Formula & Symmetry & Method & Remark & Result \\
\hline
TiS3 & #63 & r2SCAN+rVV10 shifted to the HSE06 gap & - & zero-frequency electronic refractive index 3.09; electronic dielectric constant 9.56; n at 589 nm 3.06; long-wavelength Δn 0.420; birefringence (λ = 589 nm) 0.796; energy at which direct absorption first reaches 1 per micrometre 1.62 eV \\
C15H13FN2O & #5 & r2SCAN & - & non-SOC r2SCAN band gap 3.17 eV \\
Pd2ZnAl6 & #12 & r2SCAN & metallic, and in good metals electrons carry most of the heat & Pugh ratio (K/G) 2.44; v_l 5.88 km/s; shear wave velocity 3.03 km/s; mean sound velocity v_m 3.39 km/s; Θ_D 409 K; κ_min 1.1 W/m·K \\
HoAlO3 perovskite & - & r2SCAN & - & Al-site V_zz 0.42 ×10²¹ V/m²; asymmetry parameter of the electric field gradient at Al 0.46; absolute value of eQV_zz/h at the aluminum nucleus 1.47 MHz; highest Al NQR frequency 0.425 MHz \\
ScGa & #65 & r2SCAN & - & unscreened Drude ħω_p 3.59 eV; unscreened plasma energy (minimum over polarisation directions) 3.25 eV; lowest bulk plasmon energy 14.34 eV; solar absorptivity of the opaque material 46 %; visible light transmission (VLT) through a 10 nm film 21 %; width of the hyperbolic frequency range 0.00 eV \\
Au4SnSb3 & Pm-3m & r2SCAN & - & partial DOS of Au 5d states at E_F per eV and Au atom 0.11; partial DOS of Sn 5s states at E_F per eV and Sn atom 0.052; partial DOS of Sn 5p states at E_F per eV and Sn atom 0.57; partial DOS of Sb 5s states at E_F per eV and Sb atom 0.045; partial DOS of Sb 5p states at E_F per eV and Sb atom 0.57 \\
C16H14N2S3 & P-1 & r2SCAN+rVV10 & - & splitting of the top two valence bands 0.04 eV \\
Ba2AmMoO6 & #12 & HSE06 & - & largest absolute integrated magnetization in any Am atomic sphere 5.24 μB; largest absolute integrated magnetization in any Mo atomic sphere 0.54 μB \\